Calculated properties

formula	space group	case	theory	remark	result
GeSiO4	#113	(001)-oriented surface, thickness t = 16.7 Å	GGA-PBE	-	E_vac − E_VBM 6.3 eV
Cd2SeTe	P3m1	(11-20) surface, 4.4 Å film	HSEsol	-	E_vac − E_VBM 6.2 eV
Cd4S2SeTe	#160	neutral tellurium vacancy, 32-atom supercell, elemental reference states	WC	doubtful: it includes the strain energy of another functional's geometry	E_f 1.6 eV
K3AuO	Pm-3m	-	GGA-PBE	-	bulk elastic modulus 23 GPa
BiScSeTe2	-	neutral tellurium vacancy (next to 1 Bi and 2 Sc) in a sheet, 20-atom supercell, elemental reference states	GGA-PBE	doubtful: it includes the strain energy of another functional's geometry	E_f 2.0 eV
tantalum niobium carbide (TaNbC2)	#166	(11-20)-oriented surface, thickness t = 6.3 Å	r²SCAN	-	work function Φ 4.0 eV
scandium yttrium nitride (ScYN2)	#123	-	vdW-DF-C09	-	calculated electronic band gap 0.0 eV
CaMg2Bi2 intermetallic	#164	(0001)-oriented surface, thickness t = 22.8 Å	WC	doubtful: it includes the strain energy of another functional's geometry	E_surf 0.6 J/m²
barium titanium oxide (BaTiO3)	#6	-	GGA-PBEsol	-	a-axis lattice constant 4.026 angstrom; unit-cell edge length b 3.961 angstrom; lattice parameter c 4.028 angstrom
C16 Al2Cu	-	(100)-oriented surface, thickness t = 6.0 Å	GGA-PBEsol	doubtful	electronic density of states near the Fermi level (within about 0.2 eV) 0.454 states/eV per atom
CuAsN2	#122	(110)-oriented surface, thickness t = 8.0 Å	SCAN	-	work function Φ 5.3 eV
ScGeBiTe4	#160	atomically thin sheet, thickness 1 layer	HSE06	-	calculated electronic band gap 1.3 eV
TiNbW2Al12	Fmmm	Ga substituting for Al (next to 8 Al, 1 Nb, 1 Ti and 2 W), 1 in 24	LDA	-	electronic density of states near the Fermi level (within about 0.4 eV) 0.327 states/eV per atom
Sn3Ge5S3Se5	#6	-	LDA	doubtful: it includes the strain energy of another functional's geometry	formation energy per atom -0.3 eV per atom
silver chloride (AgCl)	#186	(10-10)-oriented surface, thickness t = 7.3 Å	GGA-PBEsol	-	nearest-neighbor distance averaged over all atoms 2.482 angstrom; slab thickness between the outermost nuclei 3.699 angstrom; smallest interatomic separation 2.429 angstrom
Li2AgSn intermetallic	#225	neutral lithium on the tin site, 32-atom simulation cell	LAK	-	electronic density of states near the Fermi level (within about 0.4 eV) 0.295 states/eV per atom
gallium aluminum antimonide (Ga5AlSb6)	#3	neutral aluminum on the antimony site (next to 1 Al and 3 Ga), 24-atom supercell, elemental reference states	PET-OMAD-S (machine-learned potential)	-	E_f 1.8 eV
NiCu5 intermetallic	#12	(100)-oriented surface, thickness t = 11.4 Å	LDA	-	electronic density of states near the Fermi level (within about 0.2 eV) 0.441 states/eV per atom
gallium vanadium carbide (GaVC2)	#186	(11-20)-oriented surface, thickness t = 6.6 Å	WC	-	E_vac − E_VBM 4.4 eV
tantalum niobium nitride (TaNbN2)	#150	-	GGA-PBEsol	-	formation energy per atom -1.3 eV per atom
tetragonal HfO2	-	(100)-oriented surface, thickness t = 3.6 Å	LDA	-	E_vac − E_VBM 6.5 eV
RuCoNiAl	F-43m	(110) surface, 6.1 Å film	GGA-PBEsol	-	electronic density of states near the Fermi level (within about 0.2 eV) 1.496 states/eV per atom; spin polarisation near the Fermi level -11.85 %; maximum local spin moment 1.154 Bohr magnetons
lead cadmium sulfide (PbCd2S3)	#44	-	GGA-PBE	-	calculated minimum direct energy gap 1.861 eV
WMo2 intermetallic	#12	lead incorporated on the molybdenum sublattice (next to 4 Mo and 4 W), on 1 of 24 sublattice sites	GGA-PBE	doubtful: it includes the strain energy of another functional's geometry	substitution energy E_sub 3.1 eV
sodium molybdenum selenide (NaMo3Se3)	#176	(0001)-oriented surface, thickness t = 11.3 Å	GGA-PBEsol	doubtful: it includes the strain energy of another functional's geometry	E_surf 1.0 J/m²
TiSe	Pnma	(100) surface, 12.8 Å film	GGA-PBEsol	-	work function Φ 4.8 eV
L10 PtZn	-	(110)-oriented surface, thickness t = 10.2 Å	LDA	doubtful: it includes the strain energy of another functional's geometry	E_surf 2.4 J/m²
InAuS3	Cc	-	PET-MAD-S 1.6 (machine-learned potential)	-	V/N 24 Å^3/atom
copper chromium aluminum telluride (CuCr4AlTe8)	#119	-	GGA-PBE	-	a-axis lattice constant 8.049 angstrom; lattice parameter c 11.37 angstrom
vacancy-ordered double perovskite Cs2SnCl6	Fm-3m	Rb substituting for Cs, 1 in 8	GGA-PBE	-	substitution energy E_sub 0.2 eV
ε-FeSi	-	-	GGA-PBEsol	-	V/N 11 Å^3/atom
MgAl intermetallic	#166	-	EAM (force field)	-	V/N 19 Å^3/atom